| Crystal | System | Functional | Remark | ΔE_f (charge 0) [eV] |
|---|---|---|---|---|
| an interstitial N2 molecule in amorphous InGaZnO4 of low density (5.24 g/cm³) | at a site beside a void where it rests at charge 0 as an N2 molecule, with N bonded to no metal, and N bonded to no metal, Fermi level at the conduction band minimum, against N2 gas | r²SCAN | a learned potential made the glass; not checked against measurements; without dispersion; one site in one model | -0.15 |